Calculated properties

## Ni_P point defect in unsupported 1L black phosphorus
hybrid DFT (HSE06) results
remark: a hybrid suits the metal reservoir poorly; not checked against measurements
formation energy when neutral (from fcc Ni and black P): 1.04 eV
E_f^neutral (μ_P from the monolayer, other species from the elements): 1.05 eV

## In-Ga-O in the amorphous phase (In:Ga at. ratio 1:1), Ga atom (neighbours O at 1.82, 1.85 and 1.91 Å; H at 1.60 Å; nearest metal In at 2.94 Å; 1.6 Å from the defect) at an O vacancy holding one H (charge 0; as H on metal; the missing O was bonded to 1 In and 2 Ga; nearest metals Ga at 2.0 Å, Ga at 2.3 Å, In at 2.4 Å, In at 2.7 Å and In at 3.5 Å)
DFT (r2SCAN) results
remark: not checked against measurements; a learned potential made the glass; this method's Ga and In couplings were 30 to 70% too small in two measured radicals; the isotropic part lacks core polarization; this form is never the stable one in HSE06
isotropic component of the ⁶⁹Ga hyperfine coupling tensor: 136 MHz
principal hyperfine parameter Aii(⁶⁹Ga), smallest by absolute value: 128 MHz
principal ⁶⁹Ga HFCC (middle in magnitude): 128 MHz
largest-magnitude principal value of the ⁶⁹Ga hyperfine tensor: 151 MHz

## monoclinic HfO2 (space group P21/c), Al on Hf's site next to a vacancy of O, on the O site with 4 Hf neighbours at a mean 2.20 Å, net spin 1 μB at charge 0 and 0 μB at charge -1, in a metastable form at charge 0
HISS results
configuration coordinate displacement ΔQ for the 0/-1 transition: 2.81 amu^½ Å
largest atom displacement on changing charge state, 0/-1: 0.11 angstrom

## gaseous IrCl2Br2, name: dibromodichloroiridium
binary-encounter-Bethe (BEB) theory on G0W0 levels//ωB97X-D3(BJ) results
remark: not checked against measurements; a ground state's spin is unsure
total cross section for ionization by electron impact at 70 eV: 21.3 Å²
total cross section for ionization by electron impact at 100 eV: 20.2 Å²
total cross section for ionization by electron impact at 200 eV: 15.6 Å²
total cross section for ionization by electron impact at 500 eV: 8.94 Å²
total cross section for ionization by electron impact at 1000 eV: 5.36 Å²

## 4H-SiC (space group P63mc), interstitial Ti, 4H polytype, charge +4
DFT (r2SCAN) results
average partial charge from Bader analysis of 3 carbon atoms 2.0 Å away from the defect center: -2.41 e
average partial charge from Bader analysis of 3 silicon atoms 2.3 Å away from the defect center: 2.62 e
average partial charge from Bader analysis of 3 carbon atoms 2.4 Å away from the defect center: -2.63 e
average partial charge from Bader analysis of 3 silicon atoms 2.5 Å away from the defect center: 2.66 e
average partial charge from Bader analysis of 3 carbon atoms 3.7 Å away from the defect center: -2.72 e

## α-cristobalite SiO₂(101) surface with 4.9 single silanol groups/nm², reaction In-O-H* + SiMe3(NMe2) → In-O-SiMe3* + HNMe2 (next cycle's ligand exchange; following O-H* + InMe3 → O-InMe2* + CH4 and then O-InMe2* + H2O → O-InMe(OH)* + CH4 and then O-InMe(OH)* + H2O → O-In(OH)2* + CH4; the grafted In is bonded to one O and one OH of the surface), slab area 1.63 nm² per cell
r²SCAN+rVV10 results
remark: the starting surface has a lower form
length of the newly formed Si–O bond in the product: 1.66 angstrom
length of the newly formed H–O bond in the product: 0.97 angstrom

## reconstructed amorphous Al₂O₃ with OH, then OH replaced by Br at 0.9 per nm², recoil ejection of Br from the surface, outward normal impulse on the bromine atom, bound to 1 surface aluminum atom and recessed 0.55 Å from the highest atom, recoil energy 6.992 eV, one trajectory in a 1.11 nm² cell at 0 K
r²SCAN molecular dynamics results
remark: the fragment may still share charge with the slab where its flight was stopped; a learned potential made the glass
m(Br) within the atomic spheres at t = 13.3 fs: 0.00 Bohr magnetons
m(Br) within the atomic spheres at t = 26.8 fs: 0.00 Bohr magnetons
m(Br) within the atomic spheres at t = 40.3 fs: 0.00 Bohr magnetons
m(Br) within the atomic spheres at t = 56.8 fs: 0.00 Bohr magnetons
m(Br) within the atomic spheres at t = 73.3 fs: 0.00 Bohr magnetons
m(Br) within the atomic spheres at t = 92.8 fs: 0.00 Bohr magnetons

## bixbyite In2O3 (space group Ia-3), N on O's site next to Ti on In's site, charge +1, spin 1/2, on the In site with 6 O at a mean 2.19 Å, about C1 symmetry, nucleus: N with 1 Ti at 2.02 Å and 3 In at 2.21 to 2.50 Å, part of the defect and with the most spin
r²SCAN on HSE06 geometries results
remark: this charge is never the stable one; in a test radical the isotropic part was over 25% off the all-electron value
isotropic hyperfine parameter A_iso of ¹⁴N: 47.2 MHz
¹⁴N anisotropic hyperfine constant b (A∥ = a + 2b): 35.6 MHz

## 6-layer MoS₂ in AbA BcB CaC BcB AbA BcB stacking, stacking listed bottom to top, anions in uppercase
DFT (LDA) results
remark: not checked against measurements; the LDA lacks long-range dispersion
interlayer E_bind (per interface): 12.56 meV Å⁻²

## one Se atom on free-standing monolayer h-BN with a six-atom hole (one ring)
r²SCAN+rVV10 results
remark: not checked against measurements; roughly relaxed, and needn't be a minimum or a saddle
energy relative to the gas-phase atom at the neck of the widest pore: -2.23 eV

## surface reaction CH₃CH₂OH_ads → CH₂CH₂OH_ads + H_ads on Mo(110) with 1.8 × 10¹⁴ cm⁻² of preadsorbed CH₂CHCHCH₂, cell cross-section 1.12 nm^2
RPBE//rev-vdW-DF2 results
remark: the layer has a lower arrangement that the search missed; any barrier to entering the layer is left out
transition-state level on the energy profile, with the gas-phase reactant as zero: 1.08 eV

## In-Zn-O in the amorphous phase (In:Zn at. ratio 1:2), O atom (bonded to 3 In and 2 Zn at 2.02 to 2.42 Å), pristine structure from quench run 4
HSE06 on r²SCAN geometries results
remark: such values missed their lab check; a learned potential made the glass
¹⁷O QCC (C_Q): -2.48 MHz

## the aqueous oxidation of the Si-Si bond of SiH(OH)-Si on an edge of a ten-atom cage cut from silicon and capped with H, as on a (100) face (a cluster model of silicon) by ClO⁻, 3 further explicit waters, etchant at 1 mol/L, multistep oxidation
LC-ωPBE-D3(BJ)/SMD//B3LYP-D4 results
remark: this method missed its lab check; only the oxidant's O transfer was searched, and its Cl transfer may be much faster
ΔG‡(25 °C, largest rise from reactants or any earlier minimum): 58.3 kJ/mol
log10 k (Eyring, per bond, k in s⁻¹, 25 °C, 1 M etchant): 2.6

## diamond (carbon), Cᵢ–Al_C pair, charge 0, spin 1/2, about C1 symmetry, nucleus: C with 4 C at 1.48 to 1.60 Å, 2.16 Å from the atom with the most spin
DD-PBE0 on HSE06 geometries results
carbon-13 contact hyperfine coupling: 56.2 MHz
anisotropic ¹³C HFC A_aniso (A∥ = A_iso + 2A_aniso): 5.73 MHz
spin-up minus spin-down electron count in the atom's Voronoi cell: 0.043 electrons

## zb-Al₀.₇₅Sc₀.₂₅N supercell whose cation sublattice is 4.17% hafnium and whose anion sublattice is 4.17% carbon, unstressed, disorder represented by a single Al₃₄Sc₁₂Hf₂C₂N₄₆ quasirandom cell
HSE06 on r²SCAN+rVV10 geometries results
remark: not checked against measurements
E_VBM − E_VBM(wurtzite), aligned at the anions: -0.01 eV
conduction-band offset relative to the wurtzite phase, aligned at the anions: -0.64 eV

## Al(CH₃)₃ adsorbed on the PF₃-precovered (3.3 nm⁻²), Al/Co-terminated CoAl(110) surface, cell cross-section 0.91 nm^2
rev-vdW-DF2 results
remark: it may split as it lands
adsorbate net charge from Bader charge analysis: 0.20 e
Δφ on adsorption: -0.58 eV
highest harmonic vibrational frequency of the adsorbate: 3094 cm-1

## bare Pt(111) surface, Cl atom (in AlCl2; bonded to Al, and to Pt of the surface) of the adsorbed product of the step AlCl3 → AlCl2* + Cl*, at a coverage of 0.94/nm²
RPBE ΔSCF on r²SCAN+rVV10 geometries results
remark: not checked against measurements; the program warned about the relaxation's electronic state; the product may have lower forms
ΔBE(Cl 2p3/2) vs. Cl bonded to Al in AlCl₃(g) (adsorbate-free surface work function Φ added): -2.66 eV

## gas-phase formation of MoH₄ and AlH₂Cl from MoH₃Cl and AlH₃ via ligand exchange
PBE0-D3(BJ)//ωB97X-D3(BJ) results
remark: not checked against measurements
heat of reaction ΔH at 298 K: -4.4 kJ/mol

## Ga-Zn-O in the amorphous phase (Ga:Zn at. ratio 2:1), O atom (bonded to 3 Ga; 3.79 Å from the defect) at interstitial H (charge +1; as a hydroxyl; nearest metals Ga at 2.3 Å, Ga at 2.4 Å, Ga at 2.6 Å, Zn at 2.6 Å and Zn at 3.0 Å)
DFT (r2SCAN) results
remark: such values missed their lab check; a learned potential made the glass
¹⁷O QCC (C_Q): 5.81 MHz
EFG asymmetry parameter η: 0.41

## surface reaction CHCHCHCCHCH(ads) + O(ads) → CHCHCCHCCH(ads) + OH(ads) on Rh(100)
rev-vdW-DF2 results
stretched C-H bond length in the TS geometry (bond breaking): 1.50 angstrom
dTS(H-O), forming bond: 1.20 angstrom
modulus of the imaginary harmonic frequency of the transition structure on a rigid slab: 1398 cm-1
net Bader charge on the adsorbate in the activated complex: -1.19 e
ZPE difference between transition state and initial state: -0.16 eV

## α-arsenic(III) selenide, Au_As, occupying 4e with 3 Se neighbours at an average 2.43 Å
r²SCAN+rVV10 with HSE06 band edges results
remark: a lower state may be missing; such peaks were too low in GaN
PL peak position for radiative electron capture by the 0 charge state: 0.91 eV

## β-Si3N4(0001) with 6.0 NH2 and 6.0 NH per nm², after 6.0 exchanges per nm² of NH2 for Cl, one impact of a neutral 25 eV Ar atom, incident along the normal, aimed at a point 0.1 Å from the highest Si atom, on a line that passes 1.00 Å from Cl 1.7 Å above the top and 0.10 Å from Si 0.1 Å below the top, slab at 0 K
r²SCAN molecular dynamics results
remark: one trajectory, not a mean
maximum depth d_max of Ar below the topmost host atom (negative above it): -1.64 angstrom
distance of closest approach between the projectile and any Cl atom: 1.79 angstrom
distance of closest approach between the projectile and any H atom: 2.13 angstrom
distance of closest approach between the projectile and any N atom: 2.26 angstrom
distance of closest approach between the projectile and any Si atom: 2.43 angstrom
largest recoil energy imparted to any one silicon atom of the target: 1.01 eV

## polar o-phase (Pca21) Hf₀.₅Zr₀.₅O₂ (001) film with 6 layers of metal ions and vacuum on both sides, polar c axis, alternate Hf and Zr layers, 1 × 2 in-plane cell, OH⁻/H⁺ passivation (2 of each, OH⁻ on the positive face, H⁺ on the negative face), 2 Ga-for-Hf substitution and 1 O vacancy per 53 Å² cell, dopants in the outermost cation plane at the positive face
r²SCAN+rVV10 results
remark: not checked against measurements
average ECN of Ga: 4.15
average length of the bonds formed by gallium: 1.911 angstrom
average Bader charge of Ga: 1.90 e
closest Ga···Ga contact distance: 3.21 angstrom
d_min(Ga–V_O): 2.38 angstrom
average bond vector change in regions remote from the dopants: 0.01 angstrom

## MgO (magnesium monoxide), As_Mg, charge-neutral, 1 unpaired spin
PBEsol (partly with r²SCAN force constants) + T-matrix results
remark: not checked against measurements; leaves out scattering by the defect's spin or reorientation
frequency of the lowest phonon-scattering resonance, sharp or broad, determined from scattering phase shifts: 3.4 THz